Relaxed structures from a DFT study of an N dangling bond (backed by two Si and one Ga) near the interface of Si3N4 on the polar faces of Al0.25Ga0.75N

They can include metastable forms and reference structures, such as a clean host or a free molecule. Learned potentials proposed many of the starting structures, and made any amorphous part.

A periodic cell (Al40Ga110H41N292Si100, charge +1), relaxed in HSE06:
583
Lattice="11.0371 11.4701 0 -11.9201 11.4701 0 -0.3003 -0.2072 23.7841" pbc="T T T"
H -4.175 10.317 0.022
H 7.302 10.329 0.02
N 0.037 6.632 0.534
N -1.725 12.668 0.473
N 9.757 12.671 0.478
N -0.403 18.103 0.529
N -2.307 4.409 0.678
N -2.749 15.877 0.673
N 0.749 3.522 0.842
N 2.123 8.9 0.845
N -0.917 9.682 0.829
N -7.173 11.076 0.769
N 4.306 11.076 0.77
N -4.93 13.45 0.805
N 6.55 13.453 0.802
N -8.087 14.182 0.833
N 3.388 14.186 0.828
N 0.307 14.993 0.832
N -5.832 16.495 0.76
N 5.645 16.499 0.76
N -1.353 21.155 0.833
N -3.175 7.376 0.922
N -6.234 8.045 0.921
N 5.244 8.043 0.912
N -3.614 18.846 0.917
N 1.683 20.375 0.855
N 3.098 5.805 0.965
N -4.008 10.421 1.01
N 7.473 10.424 1.008
N -10.281 11.888 0.969
N 1.195 11.887 0.958
N 2.658 17.28 0.965
Ga -3.176 13.967 1.243
Ga 8.3 13.971 1.246
Ga -1.34 7.86 1.336
Al -2.227 10.97 1.323
Al 9.253 10.972 1.323
Ga -1.779 19.331 1.331
Al 0.406 1.679 1.365
Ga -0.529 4.874 1.395
Ga -3.648 5.576 1.44
Ga 1.787 7.052 1.373
Al 0.838 10.191 1.423
Ga -5.382 11.744 1.426
Ga 6.096 11.747 1.422
Ga -8.554 12.363 1.444
Ga 2.921 12.365 1.433
Al -0.037 13.149 1.354
Ga -6.233 14.661 1.401
Ga 5.244 14.664 1.395
Ga -0.969 16.344 1.388
Ga -4.086 17.046 1.435
Ga 1.346 18.524 1.374
Al 0.4 21.663 1.435
Ga 2.579 4.093 1.461
Al 4.763 6.27 1.45
Ga 6.988 8.634 1.54
Ga -7.576 9.332 1.504
Ga 3.901 9.331 1.495
Ga 2.137 15.567 1.453
Al 4.322 17.742 1.456
Ga -4.491 8.633 1.552
N -2.251 10.941 3.239
N 9.231 10.943 3.239
N 0.363 1.76 3.283
N -2.684 2.521 3.255
N -0.513 4.851 3.309
N -1.376 7.846 3.296
N 0.862 10.08 3.33
N -0.083 13.231 3.27
N -3.126 13.991 3.253
N -0.954 16.324 3.302
N -1.814 19.319 3.292
N 0.426 21.553 3.344
N 2.579 4.056 3.41
N -3.652 5.554 3.366
N -6.649 6.338 3.379
N 4.828 6.335 3.372
N 1.733 7.117 3.371
N 6.95 8.62 3.449
N -7.576 9.33 3.431
N 3.898 9.327 3.419
N -5.392 11.679 3.377
N 6.087 11.681 3.37
N -8.421 12.428 3.394
N 3.054 12.431 3.38
N -6.258 14.796 3.362
N 5.221 14.799 3.355
N 2.136 15.531 3.401
N -4.093 17.024 3.361
N 1.295 18.592 3.374
N -4.529 8.62 3.461
Ga -1.38 1.248 3.944
Al 3.043 5.835 3.916
Ga -0.93 9.652 3.933
Ga -10.227 11.923 3.927
Ga 1.247 11.922 3.911
Ga -1.819 12.717 3.94
Ga -4.918 13.488 3.928
Ga 6.557 13.49 3.924
Ga -2.714 15.764 3.943
Al 2.603 17.305 3.918
Ga -1.371 21.123 3.932
Ga 0.804 3.528 3.966
Ga -2.276 4.293 3.951
Ga -0.032 6.614 3.992
Ga -3.147 7.347 3.982
Al -6.26 8.086 4.026
Al 5.218 8.086 4.01
Al 2.14 8.859 3.995
Ga -4.022 10.44 3.976
Ga 7.455 10.441 3.966
Ga -7.128 11.148 4.047
Ga 4.346 11.15 4.031
Ga -8.014 14.228 3.997
Ga 3.463 14.231 3.985
Ga 0.364 14.996 3.958
Al -5.829 16.533 3.969
Al 5.649 16.532 3.975
Ga -0.471 18.085 3.988
Ga -3.587 18.819 3.97
Al 1.705 20.33 4.007
N 3.002 5.849 5.848
N 2.564 17.323 5.849
N -1.376 1.236 5.898
N 0.778 3.552 5.925
N -2.224 4.309 5.903
N -5.367 5.053 5.862
N -0.029 6.566 5.944
N -3.142 7.37 5.92
N -6.282 8.142 5.911
N 5.196 8.139 5.889
N -9.3 8.864 5.914
N 2.167 8.859 5.897
N -0.94 9.658 5.884
N -4.053 10.464 5.93
N 7.428 10.465 5.919
N -10.212 11.94 5.913
N 1.257 11.937 5.886
N -1.817 12.703 5.893
N -4.926 13.437 5.907
N 6.551 13.438 5.899
N -8.021 14.222 5.948
N 3.458 14.229 5.927
N 0.339 15.022 5.913
N -2.662 15.782 5.895
N -5.81 16.524 5.856
N -0.464 18.042 5.939
N -3.579 18.842 5.907
N -1.378 21.131 5.885
N -7.1 11.14 6.007
N 4.372 11.138 5.982
Ga -2.715 2.508 6.511
Ga 2.572 4.062 6.519
Al -0.494 4.811 6.523
Ga -3.602 5.567 6.5
Ga -6.7 6.328 6.519
Ga 4.777 6.333 6.508
Al 1.724 7.103 6.487
Ga -1.362 7.882 6.536
Ga -4.496 8.655 6.518
Ga 6.979 8.655 6.497
Al -7.573 9.379 6.546
Al 3.897 9.375 6.517
Ga -10.642 10.151 6.549
Ga 0.835 10.155 6.545
Ga -2.262 10.922 6.546
Ga 9.214 10.925 6.541
Al -5.36 11.694 6.541
Al 6.109 11.693 6.526
Ga -0.049 13.215 6.549
Ga -3.146 13.98 6.504
Ga -6.243 14.743 6.525
Ga 5.23 14.737 6.53
Ga 2.132 15.529 6.516
Al -0.927 16.283 6.511
Ga -4.041 17.041 6.485
Al 1.289 18.573 6.491
Ga -1.802 19.352 6.528
Ga 0.388 1.747 6.555
Ga -8.452 12.437 6.585
Ga 3.014 12.443 6.558
N -0.483 4.798 8.421
N -3.646 5.566 8.438
N 1.729 7.106 8.379
N 6.949 8.641 8.442
N 3.924 9.343 8.407
N 6.1 11.698 8.431
N -3.147 13.989 8.446
N -0.913 16.279 8.405
N -4.088 17.043 8.42
N 1.298 18.584 8.385
N 0.424 1.709 8.533
N -2.717 2.512 8.455
N 2.617 4.017 8.486
N -6.646 6.329 8.482
N 4.828 6.333 8.47
N -1.369 7.92 8.478
N -4.526 8.645 8.468
N -7.538 9.359 8.457
N -10.626 10.197 8.528
N 0.849 10.201 8.518
N -2.265 10.919 8.498
N 9.218 10.925 8.495
N -5.366 11.708 8.457
N 2.986 12.483 8.52
N -0.015 13.18 8.518
N -6.281 14.778 8.488
N 5.194 14.765 8.489
N 2.176 15.49 8.478
N -1.807 19.393 8.471
N -8.469 12.469 8.59
Ga -2.277 4.32 9.028
Ga -0.035 6.614 9.024
Ga -3.157 7.371 9.022
Al -6.242 8.095 9.046
Al 5.225 8.11 9.02
Ga -2.706 15.806 9
Al -5.806 16.531 9.039
Ga -0.471 18.087 9.019
Ga -3.602 18.847 9.006
Ga -1.392 1.245 9.106
Ga 0.845 3.528 9.124
Al -5.366 5.041 9.051
Ga 3.025 5.833 9.08
Ga -9.316 8.868 9.119
Ga 2.157 8.871 9.107
Ga -4.038 10.425 9.114
Ga 7.429 10.422 9.078
Ga -7.108 11.141 9.109
Ga 4.313 11.147 9.055
Ga -1.819 12.708 9.102
Ga -4.921 13.504 9.073
Ga 6.541 13.479 9.088
Al 3.46 14.239 9.098
Al -8.005 14.258 9.091
Ga 0.407 14.995 9.12
Ga 2.586 17.293 9.089
Ga -0.913 9.704 9.199
Al -10.21 11.926 9.151
Al 1.282 11.933 9.163
Ga -1.36 21.171 9.189
N -5.344 5.008 10.946
N -0.013 6.646 10.948
N -3.134 7.398 10.933
N -6.262 8.093 10.936
N 5.214 8.113 10.909
N -2.707 15.827 10.916
N -5.79 16.51 10.934
N -0.448 18.135 10.943
N -3.571 18.877 10.915
N -2.28 4.323 10.953
N 2.969 5.853 11.031
N 7.435 10.426 11.041
N 4.268 11.064 10.995
N -1.84 12.765 11.03
N -4.857 13.531 11.039
N 3.463 14.248 10.998
N -7.998 14.255 11.018
N 2.526 17.323 11.038
N -1.404 1.306 11.052
N 0.826 3.504 11.126
N -9.278 8.832 11.091
N 2.183 8.817 11.076
N -4.056 10.443 11.085
N -10.218 11.927 11.102
N 1.253 11.931 11.09
N 6.599 13.459 11.06
N 0.38 14.98 11.116
N -0.912 9.757 11.208
N -7.109 11.088 11.173
N -1.353 21.242 11.215
Ga -0.511 4.877 11.524
Ga 4.784 6.31 11.539
Ga -8.43 12.455 11.495
Al -3.087 14.088 11.515
Ga -0.94 16.355 11.517
Al 0.348 1.726 11.645
Al -2.694 2.589 11.574
Ga -3.614 5.631 11.583
Ga -6.693 6.267 11.558
Ga -1.371 7.911 11.607
Ga -4.489 8.613 11.572
Ga 6.987 8.614 11.558
Al -7.535 9.258 11.641
Al 3.926 9.288 11.599
Ga 6.024 11.647 11.587
Al -0.088 13.187 11.631
Ga 5.228 14.706 11.63
Ga -6.224 14.76 11.641
Ga -4.045 17.115 11.563
Ga -1.819 19.382 11.601
Al 1.671 7.087 11.672
Ga -5.324 11.778 11.676
Ga 3.039 12.449 11.696
Al 1.234 18.552 11.674
Ga 2.592 4.087 11.77
Ga -2.318 11.026 11.831
Ga 9.128 11.038 11.755
Ga 2.158 15.533 11.777
Ga -10.538 10.109 11.882
Ga 0.942 10.124 11.872
H 0.259 1.498 13.22
H -0.221 12.985 13.207
H 3.305 12.606 13.286
N -2.919 14.439 13.308
N -2.542 2.948 13.382
N 4.981 6.164 13.44
N 6.979 8.296 13.447
N 5.641 11.478 13.415
H -8.115 12.663 13.396
N -1.124 16.681 13.444
N -0.675 5.189 13.454
N -3.4 5.775 13.499
N -6.48 6.092 13.456
N 1.399 7.148 13.546
N -1.481 7.8 13.496
N -4.506 8.288 13.466
N -3.846 17.247 13.476
N 0.939 18.635 13.543
N -1.935 19.291 13.493
N 2.956 4.271 13.648
N -7.418 8.689 13.58
N 4.051 8.723 13.557
N -2.967 11.482 13.634
N -5.61 12.113 13.686
N 5.11 14.605 13.727
N -6.429 14.689 13.713
N 2.482 15.745 13.657
N -9.897 9.842 13.823
N 1.564 9.827 13.819
N 8.564 11.477 13.803
H -0.014 4.52 13.868
Si -2.326 4.567 13.928
H 4.24 9.661 13.942
Si -2.77 16.041 13.908
H -0.47 16.006 13.872
Si -3.074 7.415 14.01
Si 5.48 7.662 14.037
H -5.454 14.776 14.008
H 6.077 14.856 13.958
Si -3.532 18.886 14.001
Si -0.208 6.833 14.115
Si -5.989 7.588 14.051
H -7.251 9.581 14.061
Si -0.669 18.309 14.112
Si 4.083 16.108 14.215
Si -7.372 16.191 14.186
H 0.459 2.617 14.307
Si 2.379 8.351 14.314
Si -2.986 13.095 14.329
H -0.016 14.102 14.285
Si 1.926 19.806 14.324
H 9.296 10.977 14.352
Si 5.128 12.806 14.438
Si -7.01 12.992 14.432
Si -4.4 11.112 14.511
Si 6.938 11.19 14.483
Si 8.373 13.198 14.562
N -4.713 12.814 14.868
N 0.577 3.354 15.011
N 0.075 14.839 14.994
Si 2.189 3.885 15.099
Si -10.6 10.592 15.118
Si 0.869 10.587 15.115
N 6.795 12.857 15.136
Si 1.699 15.352 15.117
N -10.436 12.27 15.393
N 1.037 12.265 15.362
N -1.263 22.092 15.543
N -2.259 4.316 15.594
N -0.815 10.592 15.552
N -8.428 14.062 15.596
N -2.751 15.779 15.571
N 5.681 7.651 15.748
N -3.015 7.848 15.718
N -1.891 13.268 15.688
N 2.898 14.192 15.696
N -3.467 19.324 15.71
N -1.396 1.832 15.758
N -5.8 7.626 15.761
N -4.947 10.145 15.754
N 6.574 10.177 15.784
N -7.385 11.825 15.796
N 4.19 11.927 15.76
N -0.381 6.776 15.867
N -7.252 16.275 15.922
N 4.23 16.288 15.945
N -0.845 18.249 15.861
Si -0.856 3.445 16.021
N -8.685 8.036 16.006
N 2.799 8.03 16.007
Si -1.357 14.89 15.995
Si -0.145 0.782 16.14
Si -0.613 12.228 16.09
Si 2.537 12.632 16.132
H -2.412 5.105 16.206
N 1.946 5.211 16.243
Si -8.971 12.573 16.225
H -2.885 16.578 16.174
N 1.474 16.701 16.246
Si -4.453 8.556 16.293
Si 7.026 8.59 16.29
Si 4.365 7.921 16.744
Si -2.127 19.044 16.745
Si -1.664 7.582 16.751
Si -7.122 7.894 16.753
N -10.19 10.03 16.756
N 1.299 10.034 16.763
Si -6.254 10.824 16.77
Si 5.251 10.863 16.772
Si -7.365 14.79 16.822
Si 4.061 14.792 16.832
H -5.533 13.452 16.883
H 5.948 13.515 16.919
Si 3.436 5.38 17.046
Si 0.486 5.729 17.003
Si 0.017 17.19 16.997
Si 2.965 16.839 17.054
Si -0.357 10.194 17.162
Si -0.81 21.652 17.164
N -7.243 9.531 17.398
N 4.24 9.562 17.379
N -0.895 15.651 17.441
N -0.408 4.194 17.467
Si -8.981 9.138 17.453
Si 2.508 9.156 17.452
N -6.232 13.783 17.544
N 5.221 13.815 17.572
H -4.668 6.044 17.688
H -5.123 17.519 17.691
N -1.162 8.899 17.803
N -0.621 11.787 17.843
N 2.126 12.808 17.783
N -9.44 12.864 17.811
N -1.624 20.369 17.794
N -0.16 0.301 17.865
N -2.076 6.422 17.937
N 4.052 6.68 17.945
N -2.531 17.892 17.936
N 3.583 18.148 17.95
N 3.485 3.954 17.997
N -4.407 8.759 17.998
N 7.074 8.764 18.005
N -5.095 11.566 17.998
N 6.386 11.586 18.029
N 3.028 15.455 18.054
H 1.545 12.082 18.172
H -10.13 12.206 18.153
N 0.607 6.723 18.436
N 0.148 18.194 18.429
H 8.287 13.606 18.546
Si -3.549 5.986 18.644
H -3.25 13.613 18.647
Si -4.001 17.457 18.643
Si -4.121 10.346 18.724
Si 7.351 10.357 18.729
Si -9.264 14.211 18.821
Si 2.213 14.178 18.793
Si -1.425 3.882 18.906
Si -1.877 15.345 18.889
N -1.835 2.2 18.979
Si -6.024 12.728 19.001
Si 5.442 12.745 19.006
N -2.295 13.669 18.98
N -3.13 4.422 19.194
Si -0.912 6.506 19.226
N -9.391 8.83 19.182
N 2.105 8.832 19.187
N -3.58 15.891 19.186
Si -1.365 17.969 19.222
Si -1.572 12.146 19.268
Si 9.906 12.144 19.29
N -2.517 10.66 19.352
N 8.962 10.663 19.354
Si -1.376 9.287 19.492
Si -1.828 20.756 19.491
Si -4.989 8.113 19.566
Si 6.494 8.119 19.567
Si 4.27 6.274 19.674
Si 3.815 17.731 19.67
N 1.298 3.034 19.847
Si 1.601 7.253 19.782
N -6.951 11.395 19.796
N 4.527 11.396 19.811
N 0.845 14.484 19.824
Si 1.145 18.716 19.78
N -0.555 4.97 19.932
N -1.003 16.431 19.917
N -8.097 13.75 19.958
N 3.367 13.752 19.97
N -6.51 16.358 20.011
N 4.971 16.367 20.02
N 2.561 5.844 20.117
N -3.986 6.853 20.092
N -6.597 7.912 20.112
N 4.886 7.916 20.116
N 2.107 17.315 20.122
N -4.434 18.32 20.096
N -1.588 7.763 20.171
N -4.854 9.745 20.162
N 6.628 9.746 20.169
N -5.524 13.943 20.201
N 5.947 13.949 20.218
N -2.035 19.231 20.167
Si -4.383 4.048 20.29
Si -4.822 15.519 20.286
N -0.033 9.881 20.44
Si -9.775 10.055 20.419
Si 1.712 10.053 20.425
N -9.794 11.784 20.361
N 1.687 11.779 20.361
N -0.482 21.354 20.435
Si 1.114 4.66 20.48
Si 0.667 16.112 20.461
Si -6.706 9.725 20.648
Si -8.159 12.188 20.648
Si -7.025 14.82 20.611
Si 4.443 14.829 20.606
Si 4.775 9.737 20.653
Si 3.319 12.193 20.653
Si 1.119 1.591 20.92
Si 0.674 13.056 20.907
N -0.498 0.928 21.004
H -0.39 10.695 20.955
N -0.943 12.39 20.997
H -0.839 22.162 20.956
Si -2.795 7.363 21.317
H 0.15 8.209 21.339
Si -3.239 18.831 21.318
H -0.303 19.68 21.34
N 0.693 7.348 21.392
N 0.243 18.821 21.39
N -8.347 9.887 21.508
N 3.135 9.881 21.52
Si -4.226 10.081 21.762
Si 7.254 10.081 21.768
N -4.138 4.317 22.029
N -3.555 11.734 22.021
N 7.928 11.736 22.025
N -4.581 15.78 22.025
N 0.765 4.824 22.19
N -1.941 6.023 22.213
N -3.293 8.73 22.169
N 8.191 8.73 22.171
N -5.958 10.139 22.246
N 0.318 16.289 22.175
N -2.384 17.488 22.209
N 5.525 10.142 22.254
H 7.121 12.286 22.334
N -7.857 12.404 22.324
N 3.618 12.405 22.33
N -7.415 15.098 22.263
N 4.059 15.107 22.262
Si -1.675 1.248 22.387
N 1.661 2.289 22.404
N -1.375 3.027 22.387
H -6.023 6.133 22.385
H 5.454 6.124 22.381
H -4.358 12.279 22.353
Si -2.115 12.713 22.375
N 1.217 13.758 22.393
N -1.82 14.493 22.381
Si -0.176 6.235 22.496
Si -0.617 17.7 22.489
Si -2.528 4.399 22.688
Si -2.969 15.864 22.683
Si -7.432 10.823 22.803
Si 4.047 10.824 22.805
Si -6.162 16.209 22.79
Si 5.313 16.215 22.788
Si 0.361 3.344 22.904
Si -8.503 13.873 22.899
Si 2.972 13.877 22.892
Si -0.081 14.81 22.893
H 1.892 8.683 23.61
H -1.262 9.459 23.591
H 1.451 20.161 23.619
H -1.691 20.935 23.595
H -3.53 7.336 23.697
H -6.504 7.892 23.686
H 4.973 7.891 23.677
H -3.966 18.806 23.692
